At the PET-OMAD-S (machine-learned potential) level, a Sn dopant on an Al site (next to 8 Al and 4 Ti) in TiTaAl4 [#119] (1/16 substitution) shows a substitution energy of 0.7 eV.
At the HSE12s level, a sheet of YI3 [#148] (layer count 1) shows an electron affinity of 3.3 eV.
According to LDA, a Pd dopant on a Rh site in CrRh [#123] (1/16 substitution) has a density of states within about 0.4 eV of the Fermi level of 1.083 states/eV per atom.
At the HSE06 level, the (001) surface of Cr4AlTe8 [F-43m] (16.6 Å film) shows a calculated band gap of 0.0 eV.
At the PBEsol level, a neutral vacancy on the Ni sublattice in NbCo4Ni [#216] (24-atom supercell, elemental reference states) shows a defect formation energy of 2.2 eV.
According to r2SCAN, cinnabar-type HgO (remark: doubtful: it includes the strain energy of another functional's geometry) has an energy of formation of -0.4 eV/atom. In experiments on HgO (P3221), the formation enthalpy is -21.4 kcal/mol (hexagonal, 298 K).
According to HSE12s, the (311) surface of Ra2Si [Fm-3m] (9.7 Å film) (remark: doubtful: it includes the strain energy of another functional's geometry) has a surface energy of 0.4 J/m2.
According to HSE06, NaLi3C2O6 [P-3m1] has a volume of 11 Å³/atom.
According to PBEsol, the (100) surface of YPd3Au4 [I4/mmm] (10.2 Å film) has a density of states within about 0.2 eV of the Fermi level of 0.470 states/eV per atom.
According to HSE06, Br substituting for O (next to 1 Mg and 3 Nb) in Mg3Nb6O11 [P-3m1] (1 in 22) has a calculated widest gap near the Fermi level of 0.870 eV and a calculated gap between filled and empty levels of 0.000 eV.
At the r²SCAN+rVV10 level, Co substituting for Fe in Ca2FeSbO6 [P21/c] (1 in 4) (remark: not the ground state) shows a net spin moment of the cell of 19 μB and a largest spin moment on one atom of 4.069 μB.
According to r²SCAN+SOC, a Pb dopant on a Pd site in Pd3In [#221] (1/24 substitution) has a density of states within about 0.4 eV of the Fermi level of 0.474 states/eV per atom.
According to LDA, Hf3ZrTi4As4 [#38] (remark: doubtful: it includes the strain energy of another functional's geometry) has an energy of mixing from ZrTiAs and HfTiAs in the I4/mmm structure of 0.810 meV/atom.
According to r2SCAN, a neutral vacancy on the As sublattice (site 1 of 4) in Ga4BAs4Sb [#160] (cell size N_atoms = 40) has a mean outward shift of the defect site's first shell of neighbours of 0.665 Å and a largest shift of a host atom of 1.157 Å.
At the r2SCAN level, a Hg dopant on a Ga site in Cr3GaN [#166] (1/7 substitution) shows a substitution energy of 1.4 eV.
At the r²SCAN+D3(BJ) level, a C dopant on a Se site in wurtzite CdSe (1/18 substitution) (remark: doubtful: it includes the strain energy of another functional's geometry) shows a substitution energy of 6.5 eV.